amorphous Sn59In41 oxide; r2SCAN+rVV10 (remark: a learned potential made the glass); c_v (harmonic, 100 K): 0.158 J g⁻¹ K⁻¹; c_v (harmonic, 150 K): 0.233 J g⁻¹ K⁻¹; c_v (harmonic, 200 K): 0.292 J g⁻¹ K⁻¹; c_v (harmonic, 250 K): 0.335 J g⁻¹ K⁻¹; c_v (harmonic, 300 K): 0.367 J g⁻¹ K⁻¹; c_v (harmonic, 400 K): 0.407 J g⁻¹ K⁻¹
amorphous ZnO-Ga2O3-WO3-In2O3 (molar ratio 47.1:21.6:22.2:9.2); r2SCAN+rVV10 (remark: a learned potential made the glass); clamped-ion relative permittivity: 3.80; static dielectric constant ε_0: 13.3
amorphous Zr60Sr40 oxide; r2SCAN+rVV10 (remark: a learned potential made the glass); ρ: 4.966 g/cm^3; Young modulus: 95.850 GPa; cation coordination number (mean): 6.335; average bond distance: 2.313 Å; formation energy per atom (E_form): -3.531 eV/atom
amorphous C20H21N23Si36 (2.176 g/cc); r2SCAN+rVV10 (remark: a learned potential made the glass); Young modulus: 135.308 GPa; average bond distance: 1.837 Å; formation energy per atom (E_form): -0.350 eV/atom; calculated pressure: -5.634 GPa